r2SCAN+SOC predicts that ScIrAl2 (Cmcm) has a formation energy of -0.91 eV per atom.
r²SCAN predicts that Ag3Hf3HgMg2Ti3 (No. 35) has a formation energy of -0.09 eV per atom.
rev-vdW-DF2 predicts that Mo2S3Se3V (No. 8) has a formation energy of -0.85 eV per atom.
LDA gives K2NbCl6 (P-3m1) (remark: doubtful: it includes the strain energy of another functional's geometry) a formation energy of -1.79 eV per atom. In experiments on K2NbCl6 (Fm-3m), the formation enthalpy is -1594 kJ/mol.
PBEsol predicts that BiBrCaTe2 (No. 12) has a formation energy of -1.00 eV per atom.
HSE06 gives CaGa2NiRu (No. 119) (remark: doubtful: it includes the strain energy of another functional's geometry) a formation energy of -0.44 eV per atom.
OFR2 predicts that C4Hf7O2S2Zr (No. 6) (remark: doubtful: it includes the strain energy of another functional's geometry) has a formation energy of -1.65 eV per atom.
MACE-MPA-0 (machine-learned potential) gives CoNi2Si5W (No. 156) a formation energy of -0.26 eV per atom.